When cubic perovskite TiPbO₃ is calculated with r²SCAN (remark: doubtful), the m_e* is 0.72 m_e. We ran LDA on ScPb2AsO6 (Fm-3m) and found that its m_e* is 0.53 m_e. We ran PBE on ScLuSi₂O₇ (C2, no. 5) (biaxially strained by +1.2% in the (100) plane) and found that its m_e* is 2.38 m_e. We ran optB88-vdW on BiAsSeTe2 (R3m) (remark: doubtful: the gap is so narrow that the bands may be inverted) and found that its m_e* is 0.08 m_e. When Hf₂PbBaO₆ (P4/mmm, no. 123) is calculated with PBE (remark: doubtful), the m_e* is 0.83 m_e. We ran rev-vdW-DF2 on GeBi₂Te₄ (R3̄m, no. 166) (1.5 GPa) and found that its m_e* is 0.12 m_e. When ScInGa2O6 (R3) (+2.4% biaxial strain in the (0001) plane) is calculated with PBEsol, the m_e* is 0.27 m_e. When SnZrCl₆ (P3̄1m, no. 162) is calculated with LDA, the m_e* is 2.14 m_e. When NbTaO₅ (Pmc2₁, no. 26) (ε_[010] = -1.5%, uniaxial) is calculated with AM05, the m_e* is 0.72 m_e. We ran PBEsol on InKS₂ (R3̄m, no. 166) (cell parameters taken from KLuS₂) and found that its m_e* is 0.21 m_e. We ran PW91 on rutile TiO₂ (P4₂/mnm, no. 136) (+2.25% shear, axes [100] and [001]) (remark: doubtful) and found that its m_e* is 0.84 m_e. In experiments on unstrained TiO2 (anatase, I41/amd), the electron mass is 1 m_e (approximate). We ran mBJ on ZrO₂ (P4₂/nmc, no. 137) (biaxially strained by -3.6% in the (110) plane) and found that its m_e* is 0.93 m_e. When tetragonal InLiO₂ (10 GPa) is calculated with PBEsol+D3(BJ), the m_e* is 0.32 m_e. When alpha-LiH2N (I-4) is calculated with r²SCAN, the m_e* is 0.55 m_e. When AlGa₂B₃N₆ (Amm2, no. 38) is calculated with PBEsol+D3(BJ), the m_e* is 0.48 m_e. When ScB₅N₆ (Amm2, no. 38) is calculated with r2SCAN+rVV10 (remark: doubtful), the m_e* is 0.73 m_e. When ZrAlPbLaO₆ (F4̄3m, no. 216) is calculated with r²SCAN (remark: doubtful), the m_e* is 0.86 m_e. We ran PBE+D3(BJ) on GaIn₃Se₃S (P3m1, no. 156) (biaxially strained by -1% in the (0001) plane) and found that its m_e* is 0.10 m_e. When YAlN2 (C2/m) is calculated with PBEsol, the m_e* is 0.32 m_e. When ZrWO5 (Pm) (+2% biaxial strain in the (001) plane) is calculated with rev-vdW-DF2, the m_e* is 0.71 m_e. When SnSi₃O₈ (C2, no. 5) is calculated with PBEsol, the m_e* is 0.75 m_e. We ran rev-vdW-DF2 on Ca₃SeTe₂ (P6̄m2, no. 187) and found that its m_e* is 0.45 m_e. We ran GLLB-SC on SnHfS₂Se₂ (P3m1, no. 156) (biaxially strained by -3% in the (0001) plane) and found that its m_e* is 0.46 m_e. We ran PBEsol on thortveitite-type In₂Ge₂O₇ (C2/m, no. 12) (ε_[001] = -2.4%, uniaxial) and found that its m_e* is 0.24 m_e.